First-principles data

At the r2SCAN+U level, LuFe2CrO6 in P1 shows a formation energy of -2.41 eV per atom.
According to r2SCAN, a (110) slab of Mn2Fe3Ge3 in Cmcm, No. 63 has a surface energy of 1.35 J/m².
At the r2SCAN+rVV10 level, ScIn3S6 in C2/m, No. 12 (nonmagnetic calculation) shows a volume of 23.4 Å³ per atom.
At the r2SCAN+rVV10 level, ZnTiSb2O6 in P-1, No. 2 shows a density of 5.58 g/cm³, an energy above competing phases of 8 meV/atom and a cohesive energy of 5.00 eV/atom.
According to r2SCAN, FeTe2 in Pa-3 has a density of 6.96 g/cm³, an energy above competing phases of 46 meV/atom, a cohesive energy of 3.11 eV/atom and a states at Fermi level of 0.43 per eV per atom. Experiment gives FeTe2 (Pnnm) a cohesive energy of 3.02 eV per atom (atomization enthalpy at 298 K, from formation enthalpy). Experiment gives FeTe2 (frohbergite, Pnnm) a density of 8.094 g/cm³ (X-ray).
At the optB86b-vdW level, K3Cu5Te4 in P-3m1, No. 164 shows a volume of 28.4 Å³ per atom.
At the r2SCAN+rVV10 level, Sn2Ge2Sb5 in P-3m1, No. 164 shows a magnetic moment of 0.00 μB per atom.
At the r2SCAN level, fcc Ni (nonmagnetic calculation) shows a density of 9.40 g/cm³, a cohesive energy of 4.51 eV/atom and a states at Fermi level of 3.419 per eV per atom. Experiment gives Ni (Fm-3m) a density of 8.8 g/cm³. Experiment gives Ni (fcc, Fm-3m) a cohesive energy of 4.44 eV per atom.